Compound	Symmetry	System	Functional	Remark	Mean electron effective mass [electron masses]	experiment
ordered Mg₀.₅Zn₀.₅Se	No. 160	-	DFT-PBEsol	-	0.13	-
PbSiCS	No. 160	2D slab, 1 layer	revPBE+D3(BJ)+SOC	doubtful: the differences between the cells may be largely numerical noise or rounding	0.24	-
K5Sr2As3	I4/mmm	-	DFT-PBEsol	doubtful: the gap is so narrow that the bands may be inverted	0.14	-
magnesium tin oxide MgSn₃O₄	No. 11	-	DFT-PBEsol	-	0.35	-
bismuth telluride Bi₂Te₃	No. 166	-	PBE+D3(BJ)	doubtful: the gap is so narrow that the bands may be inverted	0.09	electron mass 0.58 m_e (tetradymite, density-of-states)
Ca₄As₂Se	No. 187	-	PW91	doubtful	0.19	-
HfSn₃Ge₂Si₂O₁₆	No. 5	-	DFT-PBEsol	-	0.27	-
Cd3ZnTeSe3	Amm2	-	DFT-r2SCAN	-	0.10	-
GeCSi₂O₈	No. 143	-	DFT-PBE	-	0.82	-
magnesium indium aluminum oxide MgInAlO₄	No. 160	-	DFT-PBE	-	0.31	-
ordered ZnTe₀.₇₅Se₀.₂₅	No. 215	-	DFT-PBEsol	-	0.08	-
Mg₆TeSeO₁₂	No. 148	-	DFT-PBEsol	-	0.49	-
Zn₈S₄Se₃Te	No. 6	-	DFT-PBE	-	0.12	-
ordered W₀.₅Mo₀.₅O₃	No. 31	-	r²SCAN+rVV10	-	0.84	-
ordered ZnS₀.₈Te₀.₂	No. 119	-	DFT-PBEsol	-	0.15	-
ZrAsPS₆	No. 6	-	DFT-PBE	-	0.75	-
ordered InP₀.₄As₀.₆	No. 160	-	DFT-r2SCAN	-	0.03	-
HgZn7S8	Pm	-	DFT-PBE	-	0.16	-
indium gallium aluminum phosphide In₂GaAl₂P₅	No. 160	-	DFT-PBE	-	0.12	-
ordered InSe₀.₅S₀.₅	No. 160	2D slab, 2 layers	PBE+D3(BJ)	-	0.19	-
beta-HfNI	-	-	DFT (LDA)	-	1.03	-
Hf₂GeSiO₈	No. 12	-	DFT-PBE	-	0.38	-
MgCdInGa3O8	R3m	-	DFT-PBEsol	-	0.22	-
cadmium zinc tin oxide CdZnSn₂O₆	No. 146	-	DFT-PBEsol	-	0.14	-
Al₈Te₃Se₃S₂	No. 6	-	PBE+D4	-	0.56	-
ordered MoS₁.₅Se₀.₅	No. 11	-	optB88-vdW	doubtful	0.68	-
Zn3WN4	Pmn21	-	PBEsol+U	-	0.87	-
GeBiSbTe4	R3m	-	DFT (LDA)	-	0.09	-
Zr₂Pt₂GeSi	No. 160	-	DFT-PBEsol	-	1.14	-
cadmium chloride CdCl₂	No. 166	2D slab, 4 layers	PBE+D3(BJ)	-	0.38	-
Hf₄SnGeSi₂O₁₆	No. 115	-	DFT-r2SCAN	-	0.72	-
ordered Sb₂Se₁.₂₅S₁.₇₅	No. 6	-	r²SCAN+rVV10	-	0.37	-